At the r2SCAN+D3(BJ)+SOC level, a nanosheet of ZrVS2Se2 in P2/m, monoclinic (1 layer thick) shows a net magnetic moment of 0.2 μB/atom.
According to r2SCAN, the (100) surface of MnCo5Zn2 in I4/mmm (8.0 Å film) has a net magnetic moment of 1.5 μB/atom.
At the PBEsol level, the (110) face of Y2V2O7 in C2/m, monoclinic (slab thickness = 10.7 Å) shows a net magnetic moment of 0.2 μB/atom.
At the LDA level, HfZr3Cr2Mn6 in R3m, rhombohedral shows a net magnetic moment of 0.2 μB/atom.
At the PBEsol level, the (010) face of Co2PtNi4 in Imm2, orthorhombic (slab thickness = 3.5 Å) shows a net magnetic moment of 1.0 μB/atom.
According to PBEsol, the (110) surface of CrMn2Al in P4/mmm (6.0 Å film) (remark: doubtful) has a net magnetic moment of 0.6 μB/atom.
According to LDA, MnCo5 in P4/mmm, tetragonal (remark: doubtful) has a net magnetic moment of 0.8 μB/atom.
At the HSE06 level, K2MnGeF6 in R-3, rhombohedral shows a net magnetic moment of 0.5 μB/atom.